Computed values

PBE run on Mg2HfSnO6 [R3, no. 146] finished: mean electron mass = 0.40 electron masses
PBEsol+D3 run on CsCl-type CsBr [Pm-3m], at 4 GPa finished: mean electron mass = 0.45 electron masses